DFT results

crystal, space group, system, theory, result
InAlSb2, P-4m2, -, LDA, volume 30.9 Å³/atom
GaAl₅Sb₆, #6, strained +1.12% in shear between [010] and [100], HSE06@PBE, calculated band gap 1.45 eV
ordered Ge₀.₂₅Si₀.₇₅O₂, #47, +1.6% equibiaxial strain in (001), PBEsol, calculated smallest direct gap 3.486 eV
Sr₂HfRuO₆, #123, -, SevenNet-l3i5 (machine-learned potential), shear modulus (Hill average) 86.33 GPa; Young's modulus (Hill average) 220.6 GPa; Poisson's ratio (Hill average) 0.277; longitudinal speed of sound in a polycrystal 6.405 km/s; transverse speed of sound in a polycrystal 3.555 km/s; elastic Debye temperature 496.5 K